Computed values

compound, functional, minimum interfacial distance [angstrom], interface dipole Δ [eV]
P63/mmc AuSn(10-11) on F-43m BN(110), r2SCAN+rVV10, 2.28, 0.01
Fm-3m LaBi (100)/I213 Hg3S2Cl2 (100), r2SCAN+rVV10, 2.75, -1.00
Fd-3m ZrW2 (100)/Fd-3m Si (100), r2SCAN+rVV10, 2.48, -0.29
P4/mmm TiAlN2 (001) [rock salt (100)]/P63/mmc MoSe2 (0001), r2SCAN+rVV10, 2.73, -2.78